Computed values

1. BaWO2F4 (Cm), gap: HSE06, wavelength: 589, thickness: 500: r²SCAN with independent particles and HSE06's gap, at long wavelengths static refractive index in the independent-particle approximation 1.72, Δn(ω→0) in the IPA 0.192
2. Cd₂B₅O₉I·H₂O (P1), gap: HSE06, wavelength: 532, thickness: 500: PBEsol with independent particles and HSE06's gap, at long wavelengths static refractive index in the independent-particle approximation 1.87, Δn(ω→0) in the IPA 0.051
3. CaSnSiS₄ (Pnma), gap: HSE06, wavelength: 589, thickness: 500: r²SCAN with independent particles and HSE06's gap, at long wavelengths static refractive index in the independent-particle approximation 2.36, Δn(ω→0) in the IPA 0.039
4. Ba2HfSbO6 (R3m), gap: G0W0, wavelength: 589, thickness: 500: r²SCAN with independent particles and G0W0's gap, at long wavelengths static refractive index in the independent-particle approximation 2.07, Δn(ω→0) in the IPA 0.017